First-principles data

According to DFT (PBEsol), W2Nb2C3 [I4/mmm] has an a of 4.341 Å and a lattice parameter c of 8.750 Å. At the HSE06@PBE level, AgAsO₂ [C2] shows a calculated minimum vertical band gap of 3.855 eV.